Computed values

crystal; case; theory; remark; result
gaseous Ni(CO)3(PMe3)⁺; doublet, cation of: tricarbonyl(trimethylphosphine)nickel; ωB97X-D3(BJ); -; "centre-to-ligand Ni–C distance 1.923 angstrom; distance between the nickel and phosphorus atoms 2.274 angstrom; C–Ni–C interatomic angle 119 deg; minimum bond angle θ(C–Ni–P) 96 deg; θ_max(C–Ni–P) 97 deg"
transition state of the gas-phase protolysis Ni(CH2CHCH2)Cp + CH3OH → Ni(CH3O)Cp + CH3CHCH2; reaction path with spin multiplicity 1; ωB97X-D3(BJ); spin-contaminated; "breaking nickel–carbon bond distance 2.06 angstrom; bond order (Mayer) of the Ni–C bond undergoing cleavage 0.94; breaking hydrogen–oxygen bond distance 1.25 angstrom; bond order (Mayer) of the H–O bond undergoing cleavage 0.38; length of the developing nickel–oxygen bond 1.89 angstrom; Mayer bond order of the developing nickel–oxygen bond 0.56"
transition state of the gas-phase ligand exchange Ni(CH2CHCH2)Cp + AlI3 → NiCpI + Al(CH2CHCH2)I2; step 1 of the 2-step singlet mechanism; ωB97X-D3(BJ); spin-contaminated; "r(Ni–C) of the scissile bond 1.96 angstrom; MBO(Ni–C) for the bond broken during the reaction 1.57; r(Al–I) of the scissile bond 2.51 angstrom; MBO(Al–I) for the bond broken during the reaction 0.98; r(Ni–I) for the bond made in the reaction 3.18 angstrom; bond order (Mayer) of the Ni–I bond formed on going from reactants to products 0.18"
product complex of the gas-phase protolysis Ni(CH2CHCH2)Cp + CH3OH → Ni(CH3O)Cp + CH3CHCH2; S = 0; ωB97X-D3(BJ); -; "r(Ni–C) of the scissile bond 2.03 angstrom; MBO(Ni–C) for the bond broken during the reaction 1.18; r(H–O) of the scissile bond 2.46 angstrom; MBO(H–O) for the bond broken during the reaction 0.00; r(Ni–O) for the bond made in the reaction 1.82 angstrom; bond order (Mayer) of the Ni–O bond formed on going from reactants to products 0.80"
gaseous Ni(CO)2⁻; doublet, anion of: dicarbonylnickel; ωB97X-D3(BJ); -; "centre-to-ligand Ni–C distance 1.758 angstrom; C–Ni–C interatomic angle 180 deg"